First-principles data

CrO5P (P-1) / r²SCAN+U+rVV10 / m*_e (∥ layers): 1.1 m_0 / conduction-band density-of-states effective mass: 1.7 m_0 / electron effective density of states (Nc) at 300 K: 5.7e+19 cm⁻³ / energy difference from the first conduction band to the next with the same spin: 0.57 eV / exchange splitting between the conduction band minima of the two spin channels: 1.58 eV / m_h*: 4.6 m_0
Er2Te5O13 (P-1) / r²SCAN+rVV10 / m*_e (∥ layers): 1.5 m_0 / conduction-band density-of-states effective mass: 1.3 m_0 / electron effective density of states (Nc) at 300 K: 3.6e+19 cm⁻³ / ΔE to next CB: 0.18 eV / m_h*: 2.4 m_0 / in-plane effective mass of holes: 3.0 m_0
C2H9NO6P2 (P-1) / r²SCAN+rVV10 / m*_e (∥ layers): 0.75 m_0 / conduction-band density-of-states effective mass: 0.77 m_0 / electron effective density of states (Nc) at 300 K: 1.7e+19 cm⁻³ / ΔE to next CB: 0.64 eV / m_h*: 3.4 m_0 / in-plane effective mass of holes: 2.6 m_0
AgHBr3 (P-1) / r²SCAN+rVV10 / m*_e (∥ layers): 4.4 m_0 / conduction-band density-of-states effective mass: 5.3 m_0 / electron effective density of states (Nc) at 300 K: 3e+20 cm⁻³ / ΔE to next CB: 1.26 eV / m_h*: 1.9 m_0 / in-plane effective mass of holes: 1.3 m_0